Calculated properties

Formula	Space group	Functional	V/N [Å³/atom]
Zn3CdO4	Pm-3m	PBEsol	11
Zn6Te2SSe3	C2, monoclinic	Stillinger-Weber (force field)	24